Calculated properties

Within DFT-LDA, cubic NbAlCa2O6 (Fm-3m) (remark: doubtful: it includes the strain energy of another functional's geometry) is found to have an energy of formation of -3.35 eV per atom.
Within DFT (PBEsol), cubic CaCu3Te4 (P-43m) is found to have a volume of 24.6 Å³ per atom.
Within r2SCAN meta-GGA, tetragonal Ga2Ir2La (I4/mmm) is found to have a density of states within about 0.2 eV of the Fermi level of 0.422 states/eV per atom, a shear modulus (Hill average) of 59.53 GPa, a Young's modulus (Hill average) of 154.5 GPa, an elastic constant C11 of 207.4 GPa, an elastic constant C12 of 99.83 GPa and an elastic constant C13 of 88.05 GPa.
Within r2SCAN meta-GGA, orthorhombic NbTaSc2O8 (Pnc2) (+2.4% biaxial strain in the (001) plane) is found to have a lattice constant a of 5.149 Å, a lattice constant b of 4.643 Å, a lattice constant c of 11.96 Å, a density of 5.711 g/cm³, a mean distance to the nearest neighbour of 1.983 Å and a shortest distance from Nb to its first shell of neighbours of 1.892 Å.
An ultrathin sheet of ordered GeSe0.75Te0.25 was studied in HSE06 hybrid DFT, where its ionization potential equals 4.34 eV.
Within mBEEF, C8H24N6NiO4 (P-1) (remark: doubtful) is found to have a hole mass (harmonic mean over directions) of 3.878 m_e.
Within r2SCAN meta-GGA, monoclinic Ga3Ir2Mg2 (C2/m) is found to have a density of states within about 0.2 eV of the Fermi level of 0.356 states/eV per atom.
Within HSE06 hybrid DFT, tetragonal Mn2BaPSb (I4mm) (on the lattice of BaMn2PAs) is found to have a calculated band gap of 0.00 eV.
Within r²SCAN+D3(BJ), TaTiVSnS8 (P2/m) is found to have a net moment of 0.16 μB per atom.
Within HSE06 hybrid DFT, triclinic Ga3AlPAs2Sb (P1) is found to have a volume of 23.6 Å³ per atom.
Within EAM (force field), PtPd5Ni6 (Pmm2) is found to have a lowest optical phonon at the zone centre (negative if imaginary) of 21.82 cm⁻¹.
trigonal Zn4Cd2S5Te (P3) was studied in GLLB-SC, where its mean electron mass equals 0.17 electron masses.
Ta4Pd4AgAu3 (C2) was studied in DFT (PBEsol), where its mean distance from the Ta site to its 12 nearest neighbours equals 2.823 Å.
tetragonal BiNiRhSrSb (P4/nmm) was studied in MACE-MPA-0 (machine-learned potential), where its volume equals 22.7 Å³ per atom.
Within DFT (PBEsol), rhombohedral FeHf2N (R3m) is found to have a net moment of 0.19 μB per atom.
Au2Sb3 (P63/mmc) was studied in HISS, where its volume equals 24.8 Å³ per atom.
In the lab, MoSi2 (I4/mmm) shows a formation enthalpy of -31.48 kcal/mol (298 K). Within r2SCAN meta-GGA, MoSi2 (Pnma) is found to have an energy of formation of -0.46 eV per atom.
Within GFN1-xTB (tight binding), trigonal ordered Si0.5Ge0.5C (P3m1) is found to have a hole mass (harmonic mean over directions) of 0.788 m_e.
tetragonal VTi4Ge3 (I4/mcm) was studied in PET-OMAD-S (machine-learned potential), where its volume equals 15.0 Å³ per atom.
Within DFT (PBEsol), tetragonal dinickel phosphide (Ni2P) (P42/mnm) is found to have a density of states within about 0.2 eV of the Fermi level of 0.772 states/eV per atom.
Within r²SCAN-L, trigonal V5Ba5O14 (P-3m1) is found to have a density of states within about 0.4 eV of the Fermi level of 0.307 states/eV per atom, a spin polarisation near the Fermi level of 84.88 % and a largest spin moment on one atom of 1.957 μB.
rhombohedral LuLiS2 (R-3m) was studied in r2SCAN meta-GGA, where its mean electron mass equals 0.44 electron masses.
Within DFT-LDA, PdAuIn (I4mm) (-2.25% uniaxial strain along [001]) is found to have a calculated band gap of 0.00 eV.
monoclinic Ga5Ir2 (C2/c) was studied in HSE06 hybrid DFT, where its energy of formation equals -0.53 eV per atom.